First-principles data

Cu4Al4Te3SeS4 [P1] | DFT (PBEsol) | mixing enthalpy with respect to P-4 CuAlSeS and P-4 CuAlTeS: 3.878 meV atom⁻¹